## monoclinic Mg3Cd2HgS6 [Cm], neutral magnesium monovacancy (site 2 of 3), supercell size: 36 atoms
DFT (r2SCAN) results
total magnetic moment per cell: 2 Bohr magnetons
maximum local spin moment: 0.293 Bohr magnetons

## La2Ir2Ni [C2/m], neutral Ir vacancy, 30-atom cell
DFT (r2SCAN) results
electronic DOS in a window of about ±0.4 eV centered on the Fermi energy: 0.639 states/eV per atom